DFT results

When the aqueous equilibrium [Fe(C2H7O7P2)(H2O)4]²⁺ + H2O ⇌ [Fe(C2H6O7P2)(H2O)5]⁺ + H⁺ (ligand, in any protonation state: 1-hydroxyethane-1,1-diphosphonate) is calculated with r2SCAN-D4/SMD//B3LYP-D4 with 12 explicit outer waters (remark: the same calculation in ωB97M-V/SMD missed its lab check; the method's mean absolute error on like measurements is 2.6 log units), the pK_a at 25 °C is 1.4.
When the deprotonation of [Ru(H$_{2}$PO$_{4}$)(H$_{2}$O)$_{5}$]²⁺ in water to give [Ru(HPO$_{4}$)(H$_{2}$O)$_{5}$]⁺ and H⁺ (ligand, in any protonation state: phosphate) is calculated with PBE0-D3(BJ)/SMD//B3LYP-D4 with 12 explicit outer waters (remark: the same calculation in ωB97M-V/SMD missed its lab check; the method's mean absolute error on like measurements is 2.2 log units), the pK_a at 25 °C is -0.3.
When the loss of H⁺ from [WO$_{2}$F$_{3}$(H$_{2}$O)]⁻ to give [WO$_{2}$F$_{3}$(OH)]²⁻ in aqueous solution is calculated with DLPNO-CCSD(T)/CBS//B3LYP-D4 plus ωB97M-V/SMD solvation with no outer waters and a literature proton hydration energy (remark: the same calculation in ωB97M-V/SMD missed its lab check; the method's mean absolute error on like measurements is 4.4 log units), the pK_a at 25 °C is 9.7.
When the acid dissociation [CeF(H2O)7]²⁺ ⇌ [CeF(OH)(H2O)5]⁺ + H2O + H⁺ in water is calculated with LC-ωPBE-D3(BJ)/SMD//B3LYP-D4 with no outer waters and a literature proton hydration energy (remark: the same calculation in ωB97M-V/SMD missed its lab check; the method's mean absolute error on like measurements is 4.1 log units), the pK_a at 25 °C is 12.8.
When the aqueous equilibrium [MnF3(H2O)3]⁻ ⇌ [MnF3(OH)]²⁻ + 2 H2O + H⁺ is calculated with r2SCAN-D4/SMD//B3LYP-D4 with no outer waters and a literature proton hydration energy (remark: the same calculation in ωB97M-V/SMD missed its lab check; the method's mean absolute error on like measurements is 4.0 log units), the pK_a at 25 °C is 12.5.
When the reaction [TiOCl$_{2}$(H$_{2}$O)$_{3}$](aq) ⇌ [TiOCl$_{2}$(OH)(H$_{2}$O)$_{2}$]⁻(aq) + H⁺(aq) is calculated with DLPNO-CCSD(T)/CBS//B3LYP-D4 plus ωB97M-V/SMD solvation with no outer waters and a literature proton hydration energy (remark: the same calculation in ωB97M-V/SMD missed its lab check; the method's mean absolute error on like measurements is 4.4 log units; a structure keeps a stray imaginary mode), the pK_a at 25 °C is 4.7.
When the aqueous deprotonation reaction [Ag(NH$_{3}$)(H$_{2}$O)$_{3}$]⁺ → [Ag(NH$_{3}$)(OH)] + H⁺ + 2 H$_{2}$O is calculated with r2SCAN-D4/SMD//B3LYP-D4 with no outer waters and a literature proton hydration energy (remark: the same calculation in ωB97M-V/SMD missed its lab check; the method's mean absolute error on like measurements is 4.0 log units), the pK_a at 25 °C is 7.6.
When the aqueous equilibrium [Co(C6H6O7)(H2O)3] ⇌ [Co(C6H5O7)(H2O)3]⁻ + H⁺ (ligand, in any protonation state: citrate) is calculated with LC-ωPBE-D3(BJ)/SMD//B3LYP-D4 with no outer waters and a literature proton hydration energy (remark: the same calculation in ωB97M-V/SMD missed its lab check; the method's mean absolute error on like measurements is 4.1 log units), the pK_a at 25 °C is 4.9.
We ran ωB97M-V/SMD//B3LYP-D4 with 12 explicit outer waters plus a DLPNO-CCSD(T) correction found without them on the reaction [MoO$_{2}$(C$_{4}$H$_{5}$O$_{6}$)(OH)(H$_{2}$O)](aq) ⇌ [MoO$_{2}$(C$_{4}$H$_{4}$O$_{6}$)(OH)(H$_{2}$O)]⁻(aq) + H⁺(aq) (ligand, in any protonation state: L-tartrate) (remark: the same calculation in ωB97M-V/SMD missed its lab check; the method's mean absolute error on like measurements is 1.9 log units) and found that its pK_a at 25 °C is 5.2.
We ran ωB97M-V/SMD//B3LYP-D4 with 12 explicit outer waters plus a DLPNO-CCSD(T) correction found without them on the loss of H⁺ from [MoO$_{2}$F$_{3}$(H$_{2}$O)]⁻ to give [MoO$_{2}$F$_{3}$(OH)]²⁻ in aqueous solution (remark: the same calculation in ωB97M-V/SMD missed its lab check; the method's mean absolute error on like measurements is 1.9 log units) and found that its pK_a at 25 °C is 8.0.
We ran LC-ωPBE-D3(BJ)/SMD//B3LYP-D4 with no outer waters and a literature proton hydration energy on the reaction [WO(O$_{2}$)$_{2}$(H$_{2}$O)$_{2}$](aq) ⇌ [WO(O$_{2}$)$_{2}$(OH)(H$_{2}$O)]⁻(aq) + H⁺(aq) (ligand, in any protonation state: peroxide) (remark: the same calculation in ωB97M-V/SMD missed its lab check; the method's mean absolute error on like measurements is 4.1 log units) and found that its pK_a at 25 °C is -2.7.
We ran PBE0-D3(BJ)/SMD//B3LYP-D4 with no outer waters and a literature proton hydration energy on the aqueous-phase deprotonation [Pb(C$_{3}$H$_{4}$N$_{2}$)(H$_{2}$O)$_{4}$]²⁺ → [Pb(C$_{3}$H$_{4}$N$_{2}$)(OH)(H$_{2}$O)$_{2}$]⁺ + H⁺ + H$_{2}$O (ligand, in any protonation state: pyrazole) (remark: the same calculation in ωB97M-V/SMD missed its lab check; the method's mean absolute error on like measurements is 4.1 log units) and found that its pK_a at 25 °C is 5.3.